Simulation summary

Formula	Symmetry	Case	Functional	Remark	Result
HfO2/SiO2 on Si(001)	-	O atom (bonded to 2 Si at 1.66 to 1.67 Å with an angle of 166°; 5.5 Å from the defect's centre; 2.8 Å into the amorphous SiO2 from the Si/SiO2 interface at the channel's lower face) at an O vacancy (charge 0; 2.6 Å into the amorphous SiO2 from the SiO2/HfO2 interface nearest the channel's lower face) in a stack	HSE06 ΔSCF	atoms' shifts narrowly missed their lab check; one small model of the interface	O 1s core-level shift relative to the same atom in the defect-free structure -0.03 eV
(001)Si/SiO$_{2}$ structure at 1.5% equibiaxial compressive strain	-	added O atom (bonded to 2 Si at 1.61 to 1.62 Å with an angle of 157°; 4.1 Å into the amorphous SiO2 from the interface) at interstitial O (charge -1; spin moment 1 μB; 4.1 Å into the amorphous SiO2 from the interface) in a stack	PBEsol ΔSCF on HSE06 geometries	atoms' shifts narrowly missed their lab check; one small model of the interface; the mean of any spin-split line; includes a wider rearrangement of the stack; atoms move off their sites; a lower structure may be missing; not converged with the cell's size	O 1s binding energy shift relative to the average inside the defect-free amorphous SiO$_{2}$ -0.51 eV
clean c-TaN(100) with a distorted structure	-	O atom (in OS; bonded to S, and to Ta of the surface) of reacted SOCl2 (split into OS (on Ta) and 2 × Cl (on Ta)), θ = 0.65 nm⁻²	PBEsol ΔSCF on r2SCAN+rVV10 geometries	not checked against measurements; the thin slab distorts; the surface is metastable, as it has a lower form; the slab is probably too thin, so it may be 0.4 eV off; other products may be lower	O 1s binding energy shift relative to O bonded to S in gas-phase SOCl$_{2}$ (work function of the adsorbate-free surface added) -4.80 eV
HfZrO$_{4}$ (hafnium zirconate)	Pc, #7	Zr-site Y paired with Hf-site Ti, polar orthorhombic phase, Hf and Zr in alternate (001) planes, charge -1, atom: O with 1 Ti at 1.87 Å, 1 Zr at 2.14 Å and 1 Y at 2.18 Å, 1.9 Å from the defect	r2SCAN ΔSCF	such values missed their lab check	oxygen 1s core-electron binding energy minus its value at the same site in the defect-free lattice -0.29 eV; O 1s core-level binding energy shift relative to the average over O sites in the perfect crystal -0.51 eV; initial-state O 1s binding-energy shift with respect to the corresponding site in the pristine crystal -0.11 eV; screening contribution to the O 1s binding-energy shift with respect to the corresponding site in the pristine crystal -0.18 eV
zircon-type hafnium(IV) silicate	-	vacant O site paired with Hf-site La, charge +1, atom: O with 2 Si at 1.66 to 1.75 Å and 1 Hf at 2.30 Å, 4.2 Å from the defect	PBEsol ΔSCF on r2SCAN geometries	such values missed their lab check	O 1s binding energy shift with respect to the pristine bulk 1.51 eV
amorphous HfO2 on amorphous In2O3	-	O atom (bonded to 1 Al at 1.84 Å, 1 In at 2.11 Å and 1 Hf at 2.14 Å; bonded to the added Al; 1.4 Å into the amorphous In2O3 from the interface) at Al on In's site with added H (charge +1; 3.5 Å into the amorphous In2O3 from the interface) in a stack	r2SCAN ΔSCF on HSE06 geometries	atoms' shifts narrowly missed their lab check; one small model of the interface; includes a wider rearrangement of the stack	O 1s binding energy shift relative to the average inside the defect-free amorphous In$_{2}$O$_{3}$ 0.48 eV
O-enriched TiN(001)/monoclinic ZrO$_{2}$(010)/TiN(001) heterostructure (O excess of 5.5 nm⁻²)	-	O atom (bonded to 1 Al at 1.71 Å and 2 Zr at 1.99 to 2.74 Å; bonded to the added Al; 2.1 Å into the monoclinic ZrO2(010) from the electrode's outer plane) at Al on Ti's site (1.0 Å outside the electrode's outer plane) in a stack	r2SCAN ΔSCF	atoms' shifts narrowly missed their lab check; one small model of the interface; atoms move off their sites	O 1s core-level shift relative to the same atom in the defect-free structure 0.54 eV
wurtzite beryllium monoxide	P6$_{3}$mc, #186	H at an interstitial site paired with a vacant O site, charge +1, atom: O with 4 Be at 1.58 to 1.68 Å, 2.7 Å from the defect	HSE06 ΔSCF on r2SCAN geometries	such values missed their lab check; the H fills the vacancy	O 1s binding energy shift with respect to the pristine bulk 0.81 eV